Simulation summary

| formula | space group | system | theory | remark | result |
|---|---|---|---|---|---|
| ordered W$_{0.5}$Mo$_{0.5}$S$_{2}$ | R3m | ε_[11-20] = +1%, uniaxial | GFN1-xTB (tight binding) | doubtful: it relaxed to a cell whose proportions differ from the given one's by over 8% | directional harmonic mean hole mass ⟨1/m$_{h}$*⟩⁻¹ 0.647 mₑ; total energy per atom referenced to zero strain 0.850 meV/atom; uniaxial stress (+ tensile, − compressive) 1.584 GPa |
| Pb5C3Ge2 | P3m1 | - | GGA-PBEsol | - | volume 22.7 Å³ per atom |
| LiCu$_{3}$ | I4/mmm | -1.5% equibiaxial strain in (110) | GGA-PBEsol | - | computed energy band gap 0.00 eV |
| Cd$_{2}$HgS$_{3}$ | P3m1 | - | HSE06@PBE | - | computed energy band gap 1.16 eV |